Computed values

Formula, Method, Remark, Result
amorphous Hf0.62Si0.38O1.286N0.476, r2SCAN with HSE06's shift, a learned potential made the glass, calculated optical band gap Eg from the Tauc plot 4.190 eV; index of refraction at 633 nm 2.059
amorphous 81ZrO2–19BaO (mol%), r2SCAN with HSE06's shift, a learned potential made the glass, calculated optical band gap Eg from the Tauc plot 5.171 eV; index of refraction at 633 nm 2.104
amorphous 58.7Al2O3–41.3TiO2 (mol%), r2SCAN with HSE06's shift, a learned potential made the glass, calculated optical band gap Eg from the Tauc plot 4.291 eV; index of refraction at 633 nm 1.884
amorphous Si37Te63, r2SCAN with HSE06's shift, "a learned potential made the glass; this method failed a lab check: Tauc gap, between like materials", calculated optical band gap Eg from the Tauc plot 1.144 eV